Cr2 N6 Nb3 (space group P6₃/mcm, #193) by DFT-r2SCAN → calculated VBM–CBM gap 0.00 eV
Ba4 Bi3 K1 O1 (space group I4/mcm, #140) by G0W0 with spin-orbit coupling → calculated VBM–CBM gap 1.44 eV